monoclinic Rb2GeS3 (C2/m), +3% (001) biaxial strain by HSE06@PBE -> calculated direct band gap 3.444 eV
Sr2HfPbO6 (C2/m) by DFT-PBE -> calculated direct band gap 2.388 eV